Within r²SCAN, a neutral N vacancy (VN) in ZrTi₂N₃ (space group Immm, #71) is found to have a change of the net moment by a vacancy of 0.00 μB.

A neutral Mn vacancy in MnPdAs (space group P-62m) was studied in r²SCAN, where its change of the net moment by a vacancy equals -5.12 μB.

Within r²SCAN, a neutral Ni vacancy (VNi) in NbNiSi (space group Pnma, #62) is found to have a change of the net moment by a vacancy of 0.00 μB.

A neutral In vacancy (VIn) in Tm₂AgIn (space group P4/mmm, #123) was studied in r²SCAN (remark: 4f moments left out), where its change of the net moment by a vacancy equals 0.00 μB.

Within r²SCAN, a neutral O vacancy in Sr2Sc2O5 (space group C2/m) is found to have a change of the net moment by a vacancy of 0.00 μB.

Within r²SCAN+rVV10, a neutral O vacancy (VO) in Pb₂GeO₄ (space group P4₂/mbc, #135) is found to have a change of the net moment by a vacancy of 0.00 μB.

Within r²SCAN, a neutral Al vacancy (VAl) in Zn₂FeAl₃O₈ (space group R-3m, #166) is found to have a change of the net moment by a vacancy of 0.00 μB.

Within r²SCAN+rVV10, a neutral Si vacancy in Li2SiS3 (space group Cmc21) is found to have a change of the net moment by a vacancy of 0.00 μB.

Within r²SCAN, a neutral Se vacancy in HgInAsSe (space group R3m) is found to have a change of the net moment by a vacancy of 0.00 μB.

Within r²SCAN, a neutral C vacancy in V4GaC3 (space group P63/mmc) is found to have a change of the net moment by a vacancy of 0.00 μB.

Within r²SCAN, a neutral O vacancy (VO) in cubic PbTiO₃ is found to have a change of the net moment by a vacancy of 0.00 μB.

Within r²SCAN+rVV10, a neutral Te vacancy (VTe) in Mg₃MnTe₄ (space group P-4m2, #115) is found to have a change of the net moment by a vacancy of 0.00 μB.